Relaxed structures from a DFT study of these cases:
- a 2-atom Ti cluster on α-cristobalite SiO2(101) with 2.4 OSiMe3 and 2.4 OH per nm²
- a single Ti adatom on α-cristobalite SiO2(101) with 2.4 OSiMe3 and 2.4 OH per nm²
- a 3-atom Ti cluster on α-cristobalite SiO2(101) with 2.4 OSiMe3 and 2.4 OH per nm²
- a 4-atom Ti cluster on α-cristobalite SiO2(101) with 2.4 OSiMe3 and 2.4 OH per nm²
- a 5-atom Ti cluster on α-cristobalite SiO2(101) with 2.4 OSiMe3 and 2.4 OH per nm²
- a 6-atom Ti cluster on α-cristobalite SiO2(101) with 2.4 OSiMe3 and 2.4 OH per nm²

They can include metastable forms and reference structures, such as a clean host or a free molecule. Learned potentials proposed many of the starting structures, and made any amorphous part.

A slab (C12H48O64Si36Ti6, net moment 2 μB), relaxed in rev-vdW-DF2 with the first 40 atoms held:
166
Lattice="12.8567 0 0 -2.0524 12.6918 0 0 0 30.6" pbc="T T F"
H 7.08 2.814 2
H 3.353 5.987 2
H -0.375 9.16 2
H 8.755 12.333 2
H 1.73 0.184 2.474
H 10.859 3.357 2.474
H 7.132 6.53 2.474
H 3.405 9.703 2.474
O 5.86 1.102 3.332
O 2.133 4.275 3.332
O 11.262 7.448 3.332
O 7.535 10.621 3.332
Si 6.589 2.542 3.355
Si 2.862 5.715 3.355
Si -0.866 8.888 3.355
Si 8.264 12.061 3.355
Si 2.254 0.294 3.843
O 9.266 0.518 3.774
Si 11.383 3.467 3.843
O 5.539 3.691 3.774
Si 7.656 6.64 3.843
O 1.812 6.864 3.774
Si 3.929 9.813 3.843
O 10.942 10.037 3.774
O 0 2.816 3.898
O 9.129 5.989 3.898
O 5.402 9.162 3.898
O 1.675 12.335 3.898
Si 5.232 0.017 4.345
O 2.383 1.84 4.29
Si 1.505 3.19 4.345
O 11.512 5.013 4.29
Si 10.634 6.363 4.345
O 7.785 8.186 4.29
Si 6.907 9.536 4.345
O 4.058 11.358 4.29
O 7.806 2.577 4.414
O 4.078 5.75 4.414
O 0.351 8.923 4.414
O 9.48 12.096 4.414
Si 1.649 8.069 4.849
Si 9.106 1.715 4.872
O 10.416 2.675 4.894
Si 5.375 4.888 4.87
O 6.693 5.838 4.894
O 2.967 9.015 4.892
Si 10.777 11.233 4.868
O -0.765 12.188 4.891
O 5.293 0.645 5.847
O 10.709 6.987 5.846
O 7.011 10.15 5.848
O 1.46 3.794 5.871
O 1.383 7.489 6.333
O 8.899 1.147 6.385
O 5.138 4.311 6.373
O 10.539 10.62 6.351
O 9.532 5.086 7.235
O 5.8 8.241 7.206
O 1.941 11.483 7.189
Si 4.732 0.236 7.315
Si 10.191 6.584 7.325
Si 6.461 9.724 7.312
O 0.335 1.941 7.386
Si 1 3.423 7.396
O 3.565 6.928 7.707
O 5.317 10.795 7.732
O 3.651 1.34 7.803
O 7.278 3.795 7.838
Si 2.087 7.586 7.788
O 9.035 7.625 7.789
O -0.188 10.028 7.836
Si -1.679 10.681 7.848
O 11.004 0.551 7.938
Si 9.506 1.146 7.899
Si 5.759 4.38 7.876
O -0.073 4.5 7.999
Si 8.791 4.108 8.289
Si 5.036 7.295 8.295
O 2.224 9.116 8.343
Si 1.31 10.464 8.297
O 5.939 0.204 8.405
O 2.296 3.521 8.377
O 11.382 6.649 8.422
O 7.635 9.756 8.439
O -1.542 12.203 8.391
Si 12.515 0.911 8.473
O 9.563 2.686 8.501
O 5.854 5.898 8.457
O 8.539 0.254 8.849
O 1.174 6.737 8.806
O 10.244 9.791 8.836
Si 5.169 11.987 8.829
Si 3.514 2.566 8.865
O 4.88 3.46 8.88
Si -0.162 5.826 8.942
Si 8.922 8.846 8.868
O 8.933 4.717 9.831
O 4.962 7.992 9.765
H 4.673 8.921 9.832
O 1.362 11.125 9.795
H 0.89 11.967 9.931
O 12.605 1.527 9.951
H 8.693 5.634 10.069
O 3.225 1.941 10.327
O 8.743 8.176 10.334
O 4.97 11.269 10.271
O -0.281 5.564 10.543
H 11.839 1.682 10.641
H 0.191 8.801 10.603
H 5.251 1.008 10.993
H 2.574 6.997 11.048
H 11.382 8.302 10.96
H 6.953 1.531 11.218
Ti 9.755 3.117 11.175
H 8.782 11.151 11.175
H 1.042 3.883 11.309
C -0.453 8.33 11.36
C 6.133 0.915 11.635
H 6.099 9.307 11.64
H 4.171 4.59 11.672
H 10.323 10.443 11.684
Si 0.197 6.628 11.779
Si 4.67 11.864 11.82
Si 2.991 2.426 11.916
Si 8.519 8.765 11.905
C 9.25 10.491 11.924
H 7.021 12.267 11.898
C 2.053 6.734 11.979
H 0.564 2.321 12.09
C 1.288 3.167 12.103
H 6.351 7.62 12.111
H 2.541 10.632 12.07
H 5.308 3.355 12.226
H -0.439 8.987 12.245
C 4.28 3.72 12.339
C 6.697 8.651 12.283
H 2.486 5.806 12.371
H 5.915 1.335 12.627
C 3.485 10.676 12.634
H 2.147 0.247 12.676
H 2.267 7.529 12.714
H 3.912 9.662 12.672
C 6.314 12.025 12.72
H 9.322 6.584 12.808
H 3.908 0.301 12.95
Ti 10.207 1.206 12.936
H 9.158 10.971 12.914
C 2.988 0.892 12.985
Ti 11.581 3.339 13.016
H 1.276 3.656 13.094
C 9.397 7.646 13.109
H 10.458 7.895 13.218
H 11.296 5.555 13.268
H 6.501 8.903 13.336
H 6.676 11.144 13.259
H 8.264 0.188 13.434
H 4.152 4.074 13.374
C -0.519 5.948 13.378
Ti 8.945 3.459 13.486
H 3.264 10.986 13.667
H 0.129 5.19 13.857
H 2.804 1.177 14.034
H -0.606 6.749 14.129
H 8.929 7.737 14.102
Ti 12.094 1.346 14.7
Ti 10.216 2.575 15.172
